clean α-Al2O3(0001) surface, surface O atom (bonded to 3 Al, and to C of the adsorbate; level with the adsorbate-free surface's top heavy atom) beside intact adsorbed CO2, surface coverage 0.73 nm⁻² / r2SCAN+rVV10 / shortest O–Al bond 1.89 angstrom / distance from O to its farthest bonded Al neighbor 2.16 angstrom / interatomic distance of the O-C bond (substrate to adsorbate) 1.39 angstrom